crystal	space group	method	remark	net spin moment [μB/atom]
calcium pyroarsenate	C2	DFT-r2SCAN	-	0.00
MoNb$_{5}$Sb$_{2}$	P-4m2	DFT-r2SCAN	-	0.00
Ge2MoN4	P63/mmc	DFT-r2SCAN	-	0.00
PPdSb	P2$_{1}$3	DFT-r2SCAN	-	0.00
KSb$_{8}$Ti$_{6}$	P6/mmm	DFT-r2SCAN	-	0.00
Hf$_{3}$N$_{6}$Si$_{2}$	R-3m	DFT-r2SCAN	-	0.00
cesium orthotitanate	P2$_{1}$/c	DFT-r2SCAN	-	0.00
tantalum trisulfide	P2$_{1}$/m	r2SCAN+rVV10	-	0.00
Na2CuV2O8	P21	r2SCAN+U	the magnetic order is undecided	0.08
CsC7Bi3	Pc	DFT-r2SCAN	-	0.00
Er$_{15}$Lu$_{48}$Si	P-6m2	DFT-PBEsol	4f moments left out	0.00
C$_{6}$Ga$_{3}$Hf$_{9}$InSbZr	P3m1	DFT-PBEsol	-	0.00
CaInGaO4	Pnma	DFT-r2SCAN	-	0.00
CaO$_{8}$V$_{7}$	Fm-3m	r2SCAN+U	-	0.00
CdCu$_{2}$Se$_{4}$Si	Pmn2$_{1}$	DFT-r2SCAN	-	0.00
AlPbRh$_{2}$	P4/mmm	DFT-r2SCAN	-	0.00
C$_{40}$Si$_{39}$Ti	Pm	OFR2	-	0.00
Al$_{4}$BaIr$_{4}$	I4/mmm	r2SCAN+rVV10	-	0.00
Hf$_{4}$Mg$_{3}$N$_{8}$Ti	P-4m2	revTPSS	-	0.00
Cl$_{2}$FGa	Ama2	r2SCAN+rVV10	-	0.00
BiPdTe	P3m1	vdW-DF-cx	-	0.00
Al$_{2}$Fe$_{3}$NO$_{2}$	I-4m2	DFT-r2SCAN	the magnetic order is undecided	1.11
Mo$_{3}$N$_{6}$Ti$_{2}$	P6$_{3}$/mcm	DFT-r2SCAN	the magnetic order is undecided	0.07
H$_{5}$Lu$_{4}$NO$_{2}$	P-42m	DFT-r2SCAN	-	0.00